Q: What does r²SCAN give for Fe6Ni2Pt (space group C2/m, No. 12)?
A: The magnetic moment per atom is 2.10 μB/atom.

Q: What does r²SCAN give for NbMnAl2 (space group P4/mmm, No. 123)?
A: The magnetic moment per atom is 0.00 μB/atom.

Q: What does r2SCAN+rVV10 give for Rb2RuBr4F2 (space group C2/m, No. 12)?
A: The magnetic moment per atom is 0.00 μB/atom.

Q: What does r2SCAN+U give for K2CuCl4·2H2O (space group P4_2/mnm, No. 136)?
A: The magnetic moment per atom is 0.08 μB/atom.

Q: What does r²SCAN give for Ra2CaReO6 (space group Fm-3m, No. 225)?
A: The magnetic moment per atom is 0.10 μB/atom.

Task: estimate the r2SCAN+rVV10 result for NaIn2NpBr6 (space group R3).
Answer: magnetic moment per atom 0.40 μB/atom

Q: What does r2SCAN+rVV10 give for FrGdMnSe3 (space group Cmcm, No. 63)?
A: The magnetic moment per atom is 0.00 μB/atom.

Task: estimate the r2SCAN+U result for KNa2PuI6 (space group R3, No. 146).
Answer: magnetic moment per atom 0.50 μB/atom